HSE06 on r2SCAN geometries predicts that C on As's site at the As core of the 90° Shockley partial in cubic GaAs (gallium monoarsenide) (F-43m) (Burgers vector 1/6⟨112⟩, line along ⟨110⟩, glide plane (111), core structure: glide set, with the double-period reconstruction, one defect per 16.0 Å of line) (remark: the same calculation in r2SCAN missed its lab check in Si; includes the potential of a charged line, which depends on the cell) has a binding energy to the dislocation in charge state -1 (positive = attractive) of 0.86 eV.

B2GP-PLYP-D3(BJ)//ωB97X-D3(BJ) gives the gas-phase dissociative electron attachment e⁻ + Y(tBu)Cl2 → Y(tBu)Cl + Cl⁻ (remark: not checked against measurements) a thermodynamic threshold energy at 0 K of 1.88 eV.

HSE06 (partly with r2SCAN force constants) + T-matrix and Boltzmann transport predicts that a gallium atom occupying a boron lattice site in zinc-blende boron monophosphide (neutral point defects, number density 1·10²⁰ cm⁻³) (remark: the same calculation in r2SCAN missed its lab check) has a κ_L at 200 K of 283 W m⁻¹ K⁻¹, a κ_L at 400 K of 137 W m⁻¹ K⁻¹ and a κ_L at 600 K of 97.8 W m⁻¹ K⁻¹.

RPBE predicts that Si in the symmetric tilt Σ3(111)/[1-10] GB of fcc Ir (area per solute atom of 0.77 nm²) (remark: only its sign in r2SCAN was checked against measurements) has a Rice-Wang change in cleavage work per impurity atom (negative when embrittling), impurity left in place on cleavage of -0.55 eV.

RPBE//r2SCAN+rVV10 predicts that 1,3-diisopropylimidazol-2-ylidene adsorbed on bare Mo(110) (1.12 nm² cell) (remark: not checked against measurements) has a molecular adsorption energy (negative if bound) of -1.11 eV.

HSE06 on r2SCAN+rVV10 geometries gives wurtzite Al0.67Sc0.33N with Mg on 4.17% of the cation sites and O on 4.17% of the anion sites (stress-free, one quasi-random Al30Sc16Mg2N46O2 cell, lowest unconstrained path found for polarization reversal in 48 formula units) a computed band gap (at the transition state) of 2.89 eV.

ωB97M-V//r2SCAN+rVV10 gives the reaction Ge-H* + BCl3 → Ge-BCl2* + HCl (ligand exchange on a hydrogen-ended surface) on Ge(100)-(2×1), with one H on each dimer atom (1.28 nm² cell) (remark: not checked against measurements) an activation barrier from the adsorbed state of 1.54 eV, a ΔE‡ measured from the infinitely separated reactants of 1.30 eV, an activation energy of the reverse reaction starting from the adsorbed products of 1.04 eV and an overall energy barrier including desorption (largest rise from any state to a later one) of 1.54 eV.

RPBE//rev-vdW-DF2 predicts that Ru(CH2CHCH)* → Ru* + CH2CHCH* on the Ru(0001) surface has a forward activation barrier from the adsorbed reactant of 0.39 eV.